First-principles data

We ran DD-r2SCAN on the B(Si)-C(N) complex in beta-trisilicon tetranitride (most stable configuration of each charge state) (remark: not checked against measurements) and found that its algebraically smallest eigenvalue of Pij, the elastic dipole tensor, in the 0 charge state (positive if the crystal expands) is -25.3 eV, its second-largest principal component of the elastic dipole tensor for charge state 0 (positive if the defect expands the lattice) is -2.6 eV and its maximum eigenvalue of the elastic dipole tensor Pij for q = 0 (positive = expansive) is -1.3 eV.
When the N(O)-H(i) complex in α-aluminium oxide (space group R-3c) (most stable configuration of each charge state) is calculated with HSEsol (remark: the supercell may bias an open shell's anisotropy; not checked against measurements), the lowest principal value of the elastic dipole tensor for q = +1, EF = E_VBM (positive = expansive) is 0.4 eV, the P2 (principal elastic dipole components ordered P1 ≤ P2 ≤ P3, positive = expansive), q = +1, EF = E_VBM is 3.3 eV and the maximum eigenvalue of the elastic dipole tensor Pij for q = +1 and EF = E_VBM (positive = expansive) is 17.9 eV.
When Y on Si's site in zinc-blende SiGe (space group F-43m) (an ordered alloy, in its lowest form at each charge) is calculated with DD-r2SCAN (remark: not checked against measurements), the lowest principal value of the elastic dipole tensor for q = -1, EF = E_VBM (positive = expansive) is 4.6 eV, the P2 (principal elastic dipole components ordered P1 ≤ P2 ≤ P3, positive = expansive), q = -1, EF = E_VBM is 8.8 eV and the maximum eigenvalue of the elastic dipole tensor Pij for q = -1 and EF = E_VBM (positive = expansive) is 8.8 eV.
We ran HSE06 hybrid DFT on La(Zr) in monoclinic zirconium oxide (space group P21/c) (most stable configuration of each charge state) (remark: not checked against measurements) and found that its lowest principal value of the elastic dipole tensor for q = -1, EF = E_VBM (positive = expansive) is 12.8 eV, its P2 (principal elastic dipole components ordered P1 ≤ P2 ≤ P3, positive = expansive), q = -1, EF = E_VBM is 18.8 eV and its maximum eigenvalue of the elastic dipole tensor Pij for q = -1 and EF = E_VBM (positive = expansive) is 24.0 eV.
When the Re(Ti)-V(Ti) complex in hcp titanium (most stable configuration on the diffusion path) is calculated with r2SCAN meta-GGA (remark: a rival form or path lies close; the same calculation in PBEsol missed its lab check), the minimum principal component of the elastic dipole tensor (positive = expansive) is -16.7 eV, the intermediate eigenvalue of the elastic dipole tensor (positive for lattice expansion) is -12.1 eV and the highest principal component of the elastic dipole tensor, P_max (positive for expansion of the host) is 3.0 eV.
When the Ti(Hf)-N(i) complex in m-hafnium dioxide (most stable configuration of each charge state) is calculated with r2SCAN meta-GGA (remark: not checked against measurements), the lowest principal value of the elastic dipole tensor for q = -1, EF = E_VBM (positive = expansive) is -5.0 eV, the P2 (principal elastic dipole components ordered P1 ≤ P2 ≤ P3, positive = expansive), q = -1, EF = E_VBM is 5.2 eV and the maximum eigenvalue of the elastic dipole tensor Pij for q = -1 and EF = E_VBM (positive = expansive) is 8.5 eV.
We ran r2SCAN meta-GGA on the B(Si)-P(Si) complex in 3C-carborundum (most stable configuration of each charge state) (remark: not checked against measurements) and found that its algebraically smallest eigenvalue of Pij, the elastic dipole tensor, in the 0 charge state (positive if the crystal expands) is -12.8 eV, its second-largest principal component of the elastic dipole tensor for charge state 0 (positive if the defect expands the lattice) is -12.7 eV and its maximum eigenvalue of the elastic dipole tensor Pij for q = 0 (positive = expansive) is -12.0 eV.
We ran r2SCAN meta-GGA on C(O) in low quartz (silicon dioxide) (most stable configuration of each charge state) (remark: the supercell may bias an open shell's anisotropy; not checked against measurements) and found that its lowest principal value of the elastic dipole tensor for q = -1, EF = E_VBM (positive = expansive) is -0.8 eV, its P2 (principal elastic dipole components ordered P1 ≤ P2 ≤ P3, positive = expansive), q = -1, EF = E_VBM is 1.4 eV and its maximum eigenvalue of the elastic dipole tensor Pij for q = -1 and EF = E_VBM (positive = expansive) is 6.1 eV.
When the Si(Hf)-H(i) complex in hafnium zirconate (HfZrO4) (space group Pc) (alloy with ordered site occupancies, energetically preferred defect structure taken separately for each charge) is calculated with r2SCAN meta-GGA (remark: not checked against measurements), the lowest principal value of the elastic dipole tensor for q = +1, EF = E_VBM (positive = expansive) is -11.9 eV, the P2 (principal elastic dipole components ordered P1 ≤ P2 ≤ P3, positive = expansive), q = +1, EF = E_VBM is -3.9 eV and the maximum eigenvalue of the elastic dipole tensor Pij for q = +1 and EF = E_VBM (positive = expansive) is 9.6 eV.
When H(i) in boron nitride (BN) (space group F-43m) (most stable configuration of each charge state) is calculated with DD-r2SCAN (remark: not checked against measurements), the algebraically smallest eigenvalue of Pij, the elastic dipole tensor, in the 0 charge state (positive if the crystal expands) is 4.3 eV, the second-largest principal component of the elastic dipole tensor for charge state 0 (positive if the defect expands the lattice) is 4.3 eV and the maximum eigenvalue of the elastic dipole tensor Pij for q = 0 (positive = expansive) is 30.7 eV.
We ran RPBE on Pd(Ni) in MnP-type nickel monosilicide (space group Pnma) (remark: not checked against measurements) and found that its minimum principal component of the elastic dipole tensor (positive = expansive) is 5.7 eV, its intermediate eigenvalue of the elastic dipole tensor (positive for lattice expansion) is 5.9 eV and its highest principal component of the elastic dipole tensor, P_max (positive for expansion of the host) is 6.6 eV.
We ran DD-r2SCAN on the F(O)-H(i) complex in alpha-beryllia (most stable configuration of each charge state) (remark: not checked against measurements) and found that its algebraically smallest eigenvalue of Pij, the elastic dipole tensor, in the 0 charge state (positive if the crystal expands) is 7.3 eV, its second-largest principal component of the elastic dipole tensor for charge state 0 (positive if the defect expands the lattice) is 9.8 eV and its maximum eigenvalue of the elastic dipole tensor Pij for q = 0 (positive = expansive) is 17.7 eV.
When technetium incorporated on the gallium sublattice in monoclinic InGaZnO4 (space group No. 10) (ordered cations, ground-state configuration in each charge state) is calculated with r2SCAN meta-GGA (remark: the supercell may bias an open shell's anisotropy; not checked against measurements), the lowest principal value of the elastic dipole tensor for q = +1, EF = E_VBM (positive = expansive) is 3.8 eV, the P2 (principal elastic dipole components ordered P1 ≤ P2 ≤ P3, positive = expansive), q = +1, EF = E_VBM is 8.8 eV and the maximum eigenvalue of the elastic dipole tensor Pij for q = +1 and EF = E_VBM (positive = expansive) is 10.9 eV.
We ran HSE06 hybrid DFT on the N(O)-N(O) complex in rutile stannic oxide (space group P42/mnm) (most stable configuration of each charge state) (remark: the supercell may bias an open shell's anisotropy; not checked against measurements) and found that its lowest principal value of the elastic dipole tensor for q = +2, EF = E_VBM (positive = expansive) is 3.3 eV, its P2 (principal elastic dipole components ordered P1 ≤ P2 ≤ P3, positive = expansive), q = +2, EF = E_VBM is 8.4 eV and its maximum eigenvalue of the elastic dipole tensor Pij for q = +2 and EF = E_VBM (positive = expansive) is 16.5 eV.
We ran HSE06 hybrid DFT on a vacancy of Si in HfSiO4 (space group I41/amd) (in its lowest form at each charge) (remark: a doubtful state; not checked against measurements) and found that its lowest principal value of the elastic dipole tensor for q = -4, EF = E_VBM (positive = expansive) is 6.2 eV, its P2 (principal elastic dipole components ordered P1 ≤ P2 ≤ P3, positive = expansive), q = -4, EF = E_VBM is 7.9 eV and its maximum eigenvalue of the elastic dipole tensor Pij for q = -4 and EF = E_VBM (positive = expansive) is 22.4 eV.
We ran HSE06 hybrid DFT on V(In) in bixbyite indium sesquioxide (most stable configuration of each charge state) (remark: not checked against measurements) and found that its lowest principal value of the elastic dipole tensor for q = -3, EF = E_VBM (positive = expansive) is 8.5 eV, its P2 (principal elastic dipole components ordered P1 ≤ P2 ≤ P3, positive = expansive), q = -3, EF = E_VBM is 8.5 eV and its maximum eigenvalue of the elastic dipole tensor Pij for q = -3 and EF = E_VBM (positive = expansive) is 14.5 eV.
When the Ge(Si)-V(Si) complex in elemental silicon-I (most stable configuration of each charge state) is calculated with DD-r2SCAN, the lowest principal value of the elastic dipole tensor for q = +1, EF = E_VBM (positive = expansive) is -8.0 eV, the P2 (principal elastic dipole components ordered P1 ≤ P2 ≤ P3, positive = expansive), q = +1, EF = E_VBM is -6.3 eV and the maximum eigenvalue of the elastic dipole tensor Pij for q = +1 and EF = E_VBM (positive = expansive) is 2.6 eV.
We ran DFT (PBEsol) on S(i) in germanium-I (most stable configuration on the diffusion path) (remark: the same calculation in r2SCAN missed its lab check) and found that its algebraically smallest eigenvalue of Pij, the elastic dipole tensor, in the 0 charge state (positive if the crystal expands) is 3.6 eV, its second-largest principal component of the elastic dipole tensor for charge state 0 (positive if the defect expands the lattice) is 5.2 eV and its maximum eigenvalue of the elastic dipole tensor Pij for q = 0 (positive = expansive) is 20.2 eV.
When Ga(Ru) in hcp ruthenium metal (space group P63/mmc) is calculated with DFT (PBEsol) (remark: this method missed its lab check), the minimum principal component of the elastic dipole tensor (positive = expansive) is 0.9 eV, the intermediate eigenvalue of the elastic dipole tensor (positive for lattice expansion) is 0.9 eV and the highest principal component of the elastic dipole tensor, P_max (positive for expansion of the host) is 4.1 eV.
We ran HSE06 hybrid DFT on the O(N)-Zn(Al) complex in wurtzite aluminium nitride (space group P63mc) (most stable configuration of each charge state) (remark: not checked against measurements) and found that its algebraically smallest eigenvalue of Pij, the elastic dipole tensor, in the 0 charge state (positive if the crystal expands) is 3.3 eV, its second-largest principal component of the elastic dipole tensor for charge state 0 (positive if the defect expands the lattice) is 3.4 eV and its maximum eigenvalue of the elastic dipole tensor Pij for q = 0 (positive = expansive) is 4.4 eV.
We ran HSE06 hybrid DFT on the O(N)-H(i) complex in wurtzite gallium(III) nitride (space group P63mc) (most stable configuration of each charge state) (remark: the pair may not be bound; not checked against measurements) and found that its lowest principal value of the elastic dipole tensor for q = +2, EF = E_VBM (positive = expansive) is 3.7 eV, its P2 (principal elastic dipole components ordered P1 ≤ P2 ≤ P3, positive = expansive), q = +2, EF = E_VBM is 6.3 eV and its maximum eigenvalue of the elastic dipole tensor Pij for q = +2 and EF = E_VBM (positive = expansive) is 10.5 eV.
When the As(C)-B(C) complex in carbon (C) (space group Fd-3m) (most stable configuration of each charge state) is calculated with r2SCAN meta-GGA, the algebraically smallest eigenvalue of Pij, the elastic dipole tensor, in the 0 charge state (positive if the crystal expands) is 35.1 eV, the second-largest principal component of the elastic dipole tensor for charge state 0 (positive if the defect expands the lattice) is 35.4 eV and the maximum eigenvalue of the elastic dipole tensor Pij for q = 0 (positive = expansive) is 35.4 eV.
We ran HSE06 hybrid DFT on Cl(O) in C-type yttrium(III) oxide (most stable configuration of each charge state) (remark: the supercell may bias an open shell's anisotropy; not checked against measurements) and found that its lowest principal value of the elastic dipole tensor for q = -1, EF = E_VBM (positive = expansive) is 11.1 eV, its P2 (principal elastic dipole components ordered P1 ≤ P2 ≤ P3, positive = expansive), q = -1, EF = E_VBM is 14.6 eV and its maximum eigenvalue of the elastic dipole tensor Pij for q = -1 and EF = E_VBM (positive = expansive) is 21.3 eV.
When Pd(Ga) in β-gallia (most stable configuration of each charge state) is calculated with DD-r2SCAN (remark: the supercell may bias an open shell's anisotropy; not checked against measurements), the lowest principal value of the elastic dipole tensor for q = -1, EF = E_VBM (positive = expansive) is 8.8 eV, the P2 (principal elastic dipole components ordered P1 ≤ P2 ≤ P3, positive = expansive), q = -1, EF = E_VBM is 11.3 eV and the maximum eigenvalue of the elastic dipole tensor Pij for q = -1 and EF = E_VBM (positive = expansive) is 13.4 eV.